PET-OMAD-S (machine-learned potential) run on Nb₂Te₃ (P2₁/m) (remark: without LO-TO splitting) finished: highest phonon wavenumber at q = 0 (without LO–TO splitting) = 260 cm^-1
HSE06 run on PdPtHf₄ (P4/mmm) finished: bulk modulus B_0 = 147 GPa
SOGGA run on In₃AgP₂Te₂ (P4̄m2), Pb dopant on an In site (Pb_In) (next to 2 P and 2 Te), 1/12 substitution (remark: doubtful: it includes the strain energy of another functional's geometry) finished: substitution energy E_sub = 1.10 eV
r²SCAN+SOC run on Cu₇Ge (Fm3̄m), Sn dopant on a Ge site (Sn_Ge), 1/4 substitution (remark: doubtful) finished: DOS within ~0.4 eV of E_F = 0.291 states/eV per atom